[GGA-PBEsol] CsCl-type GdCd [Pm-3m]: volume = 25.6 A^3/atom
[GGA-PBEsol] Mn3Ni3AsP2 [P-6], (0001) biaxial strain, ε = +1.2%: volume = 11.5 A^3/atom
[optB88-vdW] purple plague (AuAl2) [Fm-3m], +1% uniaxial strain along [111]: minimum optical phonon frequency ω_min at the Γ point (imaginary modes negative) = 206.9 cm^-1
[GGA-PBE] ScCo3Al9 [R32]: volume = 15.7 A^3/atom
[GGA-PBE] Zr2N2O [Cc]: electron effective mass = 1.22 m₀
[HSE06@PBE] wurtzite AlSb [P63mc], -1% biaxial strain in the (10-10) plane: calculated direct band gap = 1.410 eV; vs observed: unstrained AlSb (zincblende, F-43m): smallest direct gap 2.3 eV (295 K, critical point E0, electroreflectance)
[GW (G0W0 from PBE)] Sr2OTe [R-3m]: calculated bandgap energy = 2.07 eV
[GFN1-xTB (tight binding)] 4H-SiC [P63mc], -0.75% biaxial strain in the (0001) plane: calculated direct band gap = 3.100 eV; vs observed: unstrained SiC (3C, F-43m): smallest direct gap 5.8 eV (X5v-X1c critical point transition, assigned with band calculation, reflectivity)